Computed values

amorphous oxide of In and Zn in the atomic ratio 2:1, O atom (neighbours Zn at 1.98 Å (which has 4 O), In at 2.07 Å (6 O), In at 2.25 Å (6 O)), defect-free, quenched sample 7, 1 eV broadening, energy scale calibrated to ZnO's measured peak by r2SCAN with a full core hole (remark: not checked against measurements; a learned potential made the glass) → O K-edge absorption cross section at the 1st of 3 peaks 0.94 Mb, O K-edge XANES peak height (absolute cross section, 2nd of 3 peaks) 0.79 Mb, O K-edge absorption cross section at the 3rd of 3 peaks 0.81 Mb